{"formula": "bare α-quartz SiO2(0001), closed by siloxane bridges", "case": "etch step (*O)4Si + HF(g) + NH3(g) → (*O)3SiF + *OH + NH3(g) (HF breaking the Si-O back bond, with NH3 as the proton's relay), 1.44 nm² cell", "xc": "RPBE//r2SCAN+rVV10", "remark": "not checked against measurements", "co-adsorption energy of the two reactant molecules (negative if bound) [eV]": -0.42, "ΔE on going from isolated reactants to isolated products at the preferred site among those tested [eV]": -0.88}